DFT results

Tricarbonyl(1,3-cyclohexadiene)ruthenium adsorbed on a full inhibitor layer of aniline (bound by aniline → C6H6N* + ½ H2; 1.9 per nm²), less one molecule per cell, on clean (0001) surface of ruthenium (1.57 nm² cell) was studied in transition-state theory on optB88-vdW//r2SCAN+rVV10 (remark: not checked against measurements; with estimated vibrations), where its kB T² d ln k_des/dT for molecular desorption at 250 °C equals 3.63 eV, its common logarithm of k_des in s⁻¹ for the molecularly adsorbed species leaving intact at 150 °C equals -22.4, its common logarithm of k_des in s⁻¹ for the molecularly adsorbed species leaving intact at 250 °C equals -14.1 and its common logarithm of k_des in s⁻¹ for the molecularly adsorbed species leaving intact at 350 °C equals -8.5.

Bis(ethylcyclopentadienyl)ruthenium adsorbed on a full inhibitor layer of (dimethylamino)trimethylsilane (bound by SiMe3(NMe2) + H* → SiC3H9* + C2H7N; 0.7 per nm²) on methylated amorphous SiO2 (a model of SiOCH), with 2.8 Si-CH3 and 1.4 OH per nm² (1.45 nm² cell) was studied in transition-state theory on rev-vdW-DF2//r2SCAN+rVV10 (remark: not checked against measurements; one patch of a glass that a learned potential made; the slab may have a lower form; with estimated vibrations), where its kB T² d ln k_des/dT for molecular desorption at 250 °C equals 0.55 eV, its common logarithm of k_des in s⁻¹ for the molecularly adsorbed species leaving intact at 150 °C equals 11.6 and its common logarithm of k_des in s⁻¹ for the molecularly adsorbed species leaving intact at 250 °C equals 12.9.

MoCl5 adsorbed on a full inhibitor layer of 1,2,4-triazole (bound by triazole → C2H3N3*; 2.7 per nm²) on clean (110) surface of tungsten (1.48 nm² cell) was studied in transition-state theory on optB88-vdW//r2SCAN+rVV10 (remark: not checked against measurements; the inhibitors move aside, over an unknown barrier; with estimated vibrations), where its kB T² d ln k_des/dT for molecular desorption at 400 °C equals 2.17 eV, its common logarithm of k_des in s⁻¹ for the molecularly adsorbed species leaving intact at 250 °C equals -2.3, its common logarithm of k_des in s⁻¹ for the molecularly adsorbed species leaving intact at 400 °C equals 2.4 and its common logarithm of k_des in s⁻¹ for the molecularly adsorbed species leaving intact at 550 °C equals 5.3.

Within transition-state theory on ωB97M-V//r2SCAN+rVV10, bis(cyclopentadienyl)ruthenium adsorbed on a full inhibitor layer of acetylacetone (enol) (bound by Hacac + NH2* → C5H7O2* + NH3; 3.4 per nm²), less one molecule per cell, on amorphous Si3N4 film surface with NH2 and NH site densities of 4.3 and 4.3 nm⁻², respectively (1.16 nm² cell) (remark: not checked against measurements; one patch of a glass that a learned potential made; the slab has a lower form; with estimated vibrations) is found to have a kB T² d ln k_des/dT for molecular desorption at 250 °C of 0.69 eV, a common logarithm of k_des in s⁻¹ for the molecularly adsorbed species leaving intact at 150 °C of 8.0, a common logarithm of k_des in s⁻¹ for the molecularly adsorbed species leaving intact at 250 °C of 9.6 and a common logarithm of k_des in s⁻¹ for the molecularly adsorbed species leaving intact at 350 °C of 10.7.

Dicarbonyl(methylcyclopentadienyl)(nitrosyl)molybdenum adsorbed on a full inhibitor layer of acetylacetone (enol) (bound by Hacac + OH* → C5H7O2* + H2O; 3.6 per nm²) on a-Al2O3 with an OH site density of 7.2 sites/nm² (1.11 nm² cell) was studied in transition-state theory on r2SCAN+rVV10 (remark: not checked against measurements; one patch of a glass that a learned potential made; the slab has a lower form; with estimated vibrations), where its kB T² d ln k_des/dT for molecular desorption at 250 °C equals 0.52 eV, its log10 of the pre-exponential for desorption of the adsorbed molecule without reaction, in s⁻¹, at 250 °C equals 17.9, its common logarithm of k_des in s⁻¹ for the molecularly adsorbed species leaving intact at 150 °C equals 11.6 and its common logarithm of k_des in s⁻¹ for the molecularly adsorbed species leaving intact at 250 °C equals 12.8.

Within transition-state theory on HSE06-D3(BJ)//r2SCAN+rVV10, H2O adsorbed on a full inhibitor layer of bis(dimethylamino)dimethylsilane (bound by SiMe2(NMe2)2 + H* → SiC4H12N* + C2H7N; 1.7 per nm²) on amorphous HfO2 with 6.7 OH per nm² (1.19 nm² cell) (remark: r2SCAN+rVV10 missed its lab check on layers' densities and losses; one patch of a glass that a learned potential made) is found to have a kB T² d ln k_des/dT for molecular desorption at 250 °C of 0.50 eV, a common logarithm of k_des in s⁻¹ for the molecularly adsorbed species leaving intact at 150 °C of 9.7, a common logarithm of k_des in s⁻¹ for the molecularly adsorbed species leaving intact at 250 °C of 10.9, a common logarithm of k_des in s⁻¹ for the molecularly adsorbed species leaving intact at 350 °C of 11.6 and a common logarithm of k_des in s⁻¹ for the molecularly adsorbed species leaving intact at 450 °C of 12.2.